Task: estimate the DFT-HSE06 result for NiSnO3 in R32.
Answer: magnetic moment per atom 0.00 μB per atom

Q: What does r2SCAN+U+rVV10 give for Sr$_{2}$NiF$_{6}$ in No. 61?
A: The magnetic moment per atom is 0.00 μB per atom.

Q: What does r2SCAN+rVV10 give for TlCaAl$_{3}$Si$_{5}$O$_{16}$ in No. 2?
A: The elongation of the Wulff shape is 1.15, the Wulff shape flatness is 1.14, the dominant facet family's share of the equilibrium crystal shape (ECS) area is 21 %, the area-weighted mean surface energy from the Wulff construction is 1.23 J/m2, the nanoparticle formation energy (size 5 nm) is -2.927 eV atom⁻¹ and the equilibrium crystal shape (ECS) sphericity Ψ is 0.91.

Q: What does r2SCAN+rVV10 give for the Lu$_{2}$HfSnS$_{6}$ (0001) surface in No. 146 (remark: may be polar)?
A: The surface energy is 0.54 J/m2.

Q: What does DFT-r2SCAN give for Cd$_{2}$GaTaN$_{4}$ in No. 121?
A: The magnetic moment per atom is 0.00 μB per atom.

Q: What does the study of adsorption in HSE06+D4 (starting from r2SCAN's structures) give for the TiNbV$_{2}$O$_{9}$Cl (001) surface in No. 85 (slab: large)?
A: The E$_{ads}$(H) from HSE06+D4 is -0.55 eV.

Q: What does DFT-r2SCAN give for CaBi$_{2}$O$_{4}$ in No. 135?
A: The ΔE$_{f}$ is -1.83 eV atom⁻¹.

Q: What does DFT-PBEsol give for Ba$_{2}$La$_{2}$Cu$_{5}$Au in No. 164 (compare: mixture)?
A: The volume V from the PBE functional revised for solids (PBEsol) is 25.87 A^3/atom and the E$_{form}$ at the PBEsol level is -0.222 eV atom⁻¹.

Q: What does r2SCAN+rVV10 give for Na$_{2}$LiBiO$_{4}$ in No. 136?
A: The ΔE$_{f}$ is -1.58 eV atom⁻¹.

Q: What does DFT-HSE06 give for Al$_{3}$SbTe$_{2}$Se in No. 36?
A: The calculated band gap is 2.24 eV.

Task: estimate the the study of a defect (r2SCAN+rVV10, against HSE06's band edges) result for a H$_{\mathrm{i}}$ center in PdPtS$_{4}$ in No. 14.
Answer: defect formation energy E$_{f}$ (E$_{F}$ at midgap, most favorable chemical potentials) 1.35 eV

Q: What does the study of a defect (r2SCAN, along one configuration coordinate) give for N on O's site in La2Pt2O5 in P42/m?
A: The room-temperature linewidth of the acceptor emission band is 0.42 eV and the defect Huang-Rhys factor S is 10.1.

Q: What does DFT-r2SCAN give for VWNi$_{2}$B$_{2}$ in No. 8?
A: The V/N is 9.9 A^3/atom.

Task: estimate the r2SCAN+rVV10 result for Ba8CaAg3Bi4O24 in Pm-3m.
Answer: magnetic moment per atom 0.04 μB per atom

Q: What does r2SCAN+rVV10 give for the (010) surface of Ag2HgSnSeS3 in Cm (remark: perhaps lowered by a distortion)?
A: The surface energy is 0.48 J/m2.

Task: estimate the DFT-PBEsol result for LiMgCu$_{4}$ in No. 216.
Answer: V/N 13.5 A^3/atom

Q: What does DFT-r2SCAN give for CaMn(BO$_{3}$)$_{2}$ in No. 167?
A: The ΔE$_{f}$ is -2.63 eV atom⁻¹.

Q: What does DFT-r2SCAN give for CsC$_{9}$ in No. 12?
A: The ΔE$_{f}$ is -0.07 eV atom⁻¹.

Task: estimate the DFT-r2SCAN result for NaTa$_{3}$N$_{4}$ in No. 58 (no spin).
Answer: V/N 10.6 A^3/atom

Task: estimate the DFT-r2SCAN result for Cs$_{2}$NaGdHF$_{5}$ in No. 107.
Answer: ΔE$_{f}$ -3.02 eV atom⁻¹

Task: estimate the DFT-HSE06 result for Ga$_{2}$SiSe$_{4}$ in No. 23.
Answer: calculated band gap 2.56 eV

Task: estimate the DFT-r2SCAN result for the (100) surface of K3ZnH5 in I4/mcm.
Answer: ionisation energy 3.80 eV

Task: estimate the DFT-r2SCAN result for Ti19N20 in P-1.
Answer: calculated band gap 0.00 eV

Q: What does r2SCAN+rVV10 give for Mg25Sn2As14 in P1?
A: The magnetic moment per atom is 0.00 μB per atom.

Q: What does a fit to the RPA's screening (on r2SCAN's bands) give for Zn$_{3}$Be$_{4}$O$_{7}$ in No. 36?
A: The inverse screening length μ is 1.47 Å⁻¹.

Q: What does DFT-r2SCAN give for the Sc$_{2}$MnAl$_{3}$ (21$\bar{3}$1) surface in No. 166?
A: The surface energy is 1.64 J/m2.

Q: What does DFT-r2SCAN give for Al3BC in P63mc?
A: The magnetic moment per atom is 0.00 μB per atom.

Q: What does r2SCAN+rVV10 give for CoNiGeAs in No. 31?
A: The bulk modulus B is 153 GPa.

Q: What does DFT-r2SCAN give for BaSrZrTi$_{2}$O$_{8}$ in No. 5?
A: The calculated band gap is 2.71 eV.

Q: What does DFT-r2SCAN give for CuPd$_{2}$Te$_{2}$ in No. 5?
A: The V/N is 21.0 A^3/atom.

Task: estimate the r2SCAN+rVV10 result for the K$_{4}$SiSe$_{2}$S$_{2}$ (010) surface in No. 18 (remark: perhaps lowered by a distortion).
Answer: surface energy 0.30 J/m2

Task: estimate the DFT-HSE06 result for CsBa6Ti3Ru2O18 in P-3m1.
Answer: calculated band gap 0.00 eV